First-principles data

[DFT-HSE06] alpha-Al2O3 (space group R-3c), lithium-for-aluminum substitution, charge -1, spin 1/2, about C1 symmetry: summed spin population Σρ(Al) = -0.02 electrons, summed spin population Σρ(Li) = 0.00 electrons, summed spin population Σρ(O) = 1.02 electrons
[r2SCAN on HSE06 geometries] wurtzite AlN (space group P63mc), complex formed by a lithium-for-aluminum substitution and a scandium-for-aluminum substitution, charge +1, spin 3/2, about Cs symmetry: summed spin population Σρ(Al) = 0.00 electrons, summed spin population Σρ(Li) = 0.11 electrons, summed spin population Σρ(N) = 2.89 electrons, summed spin population Σρ(Sc) = 0.00 electrons